crystal  case  method  remark  result
an isolated pair of neutral Ca and Rb atoms  lowest electronic state found, the interaction energy over the bare nuclei's repulsion  scalar-relativistic r2SCAN  not checked against measurements  Coulomb screening function at an internuclear distance of 2 Å 0.00110; Coulomb screening function at an internuclear distance of 2.2 Å 0.000719; Coulomb screening function at an internuclear distance of 2.4 Å 0.000494; Coulomb screening function at an internuclear distance of 2.6 Å 0.000352; Coulomb screening function at an internuclear distance of 2.8 Å 0.000252; Coulomb screening function at an internuclear distance of 3 Å 0.000177
pair of neutral H and Ta atoms in vacuum  state: lowest found, ratio: interaction energy / unscreened nuclear repulsion energy  scalar-relativistic r2SCAN  not checked against measurements; lacks spin-orbit coupling, which matters here  Coulomb screening function at an internuclear distance of 0.45 Å 0.0743; Coulomb screening function at an internuclear distance of 0.5 Å 0.0609; Coulomb screening function at an internuclear distance of 0.6 Å 0.0412; Coulomb screening function at an internuclear distance of 0.7 Å 0.0280; Coulomb screening function at an internuclear distance of 0.8 Å 0.0190; Coulomb screening function at an internuclear distance of 0.9 Å 0.0126